Computed values

O at the asymmetric 33.6° grain boundary (-2 -13 5)/(-3 -3 2) (Σ33) in bcc Mo, lowest arrangement found, 1.43 solute atoms per nm² by LAK + Landauer transport (remark: the same calculation in r2SCAN missed its lab check on pure metals' clean boundaries) -> solute-induced increase in specific grain boundary resistance 0.104 fΩ m², area-specific resistance 0.990 fΩ m², mean reflection coefficient for electrons arriving from the (-2 -13 5) grain 54.0 %, mean reflection coefficient for electrons arriving from the (-3 -3 2) grain 53.5 %, area-normalised Landauer conductance, G/A 0.5426 ×10¹⁵ S/m²
P at the symmetric Σ11 (113)[1-10] tilt GB in face-centered cubic Ir, substituting for Ir, 2.72 solute atoms per nm² by r2SCAN + Landauer transport (remark: this method missed its lab check on pure metals' clean boundaries; the solute changed the boundary's structure; may not be converged) -> solute-induced increase in specific grain boundary resistance 0.188 fΩ m², area-specific resistance 0.473 fΩ m², mean electron reflection probability 49.1 %, area-normalised Landauer conductance, G/A 1.038 ×10¹⁵ S/m²
interstitial oxygen at an asymmetric 77° grain boundary in hexagonal close-packed ruthenium, boundary planes (9 -5 -4 -3)/(-3 8 -5 -7), site ranked 35 of 116 from the most stable by a learned potential, 1.09 solute atoms per nm² by LAK + Landauer transport (remark: the same calculation in r2SCAN missed its lab check on pure metals' clean boundaries; the solute changed the boundary's structure; it moved off that site as it relaxed) -> solute-induced increase in specific grain boundary resistance 0.077 fΩ m², area-specific resistance 0.789 fΩ m², mean reflection coefficient for electrons arriving from the (9 -5 -4 -3) grain 54.0 %, mean reflection coefficient for electrons arriving from the (-3 8 -5 -7) grain 57.5 %, area-normalised Landauer conductance, G/A 0.7060 ×10¹⁵ S/m²
interstitial C at the Σ5 (310)[001] symmetric tilt grain boundary in L12 Al3Sc, 0.95 solute atoms per nm² by PBEsol + Landauer transport (remark: the same calculation in r2SCAN missed its lab check on pure metals' clean boundaries; may not be converged) -> solute-induced increase in specific grain boundary resistance 0.17 fΩ m², area-specific resistance 1.92 fΩ m², mean electron reflection probability 52.8 %, area-normalised Landauer conductance, G/A 0.2743 ×10¹⁵ S/m²
interstitial H at the Σ7 (321)[-111] symmetric tilt grain boundary in CsCl-type RuAl, 1.0 solute atoms per nm² by r2SCAN + Landauer transport (remark: this method missed its lab check on pure metals' clean boundaries; may not be converged) -> solute-induced increase in specific grain boundary resistance 0.14 fΩ m², area-specific resistance 1.26 fΩ m², mean electron reflection probability 63.3 %, area-normalised Landauer conductance, G/A 0.5021 ×10¹⁵ S/m²
C-doped Σ5 (310)[001] symmetric tilt grain boundary in fcc Cu, interstitial, 2.47 solute atoms per nm² by LAK + Landauer transport (remark: the same calculation in r2SCAN missed its lab check on pure metals' clean boundaries) -> solute-induced increase in specific grain boundary resistance 0.349 fΩ m², area-specific resistance 0.506 fΩ m², mean electron reflection probability 36.6 %, area-normalised Landauer conductance, G/A 0.7235 ×10¹⁵ S/m²
Co substituting for Ni at the Σ5 (310)[001] symmetric tilt grain boundary in CsCl-type NiAl, 3.86 solute atoms per nm² by LDA + Landauer transport (remark: the same calculation in r2SCAN missed its lab check on pure metals' clean boundaries; the solute hardly binds there; the solute's site lies off the boundary plane; what a magnetic solute adds depends strongly on the functional; the functionals differ on the solute's moment; may not be converged; its magnetic state is unsure) -> solute-induced increase in specific grain boundary resistance 0.129 fΩ m², area-specific resistance 0.679 fΩ m², mean electron reflection probability 40.6 %, area-normalised Landauer conductance, G/A 0.5985 ×10¹⁵ S/m²
Ti substituting for Cu at the (211) twin boundary in θ-CuAl2, 1.36 solute atoms per nm² by PBEsol + Landauer transport (remark: the same calculation in r2SCAN missed its lab check on pure metals' clean boundaries; may include another fault beside the boundary; a lower, rearranged form isn't counted; may not be converged) -> solute-induced increase in specific grain boundary resistance 0.143 fΩ m², area-specific resistance 1.01 fΩ m², mean electron reflection probability 49.9 %, area-normalised Landauer conductance, G/A 0.4942 ×10¹⁵ S/m²
(011)-twinned MnP-type NiSi with Ni replaced by Cl at the twin boundary, 1.51 solute atoms per nm² by PBEsol + Landauer transport (remark: the same calculation in r2SCAN missed its lab check on pure metals' clean boundaries; may not be converged) -> solute-induced increase in specific grain boundary resistance 0.35 fΩ m², area-specific resistance 2.13 fΩ m², mean electron reflection probability 54.8 %, area-normalised Landauer conductance, G/A 0.2578 ×10¹⁵ S/m²
Ti at the symmetric Σ11 (113)[1-10] tilt GB in face-centered cubic Rh, substituting for Rh, 1.19 solute atoms per nm² by LAK + Landauer transport (remark: the same calculation in r2SCAN missed its lab check on pure metals' clean boundaries; may not be converged) -> solute-induced increase in specific grain boundary resistance 0.047 fΩ m², area-specific resistance 0.233 fΩ m², mean electron reflection probability 35.6 %, area-normalised Landauer conductance, G/A 1.531 ×10¹⁵ S/m²
P substitutionals on Si sites at the (131) TB in C54 TiSi2, 2.74 solute atoms per nm², with a the shortest axis and c the longest by r2SCAN + Landauer transport (remark: this method missed its lab check on pure metals' clean boundaries; may not be converged) -> solute-induced increase in specific grain boundary resistance -0.050 fΩ m², area-specific resistance 1.89 fΩ m², mean electron reflection probability 54.1 %, area-normalised Landauer conductance, G/A 0.2864 ×10¹⁵ S/m²
Mg substituting for Si at the Σ11 (113)[1-10] symmetric tilt grain boundary in fluorite CoSi2, 2.13 solute atoms per nm² by LAK + Landauer transport (remark: the same calculation in r2SCAN missed its lab check on pure metals' clean boundaries; may not be converged) -> solute-induced increase in specific grain boundary resistance -0.57 fΩ m², area-specific resistance 1.49 fΩ m², mean electron reflection probability 54.3 %, area-normalised Landauer conductance, G/A 0.3641 ×10¹⁵ S/m²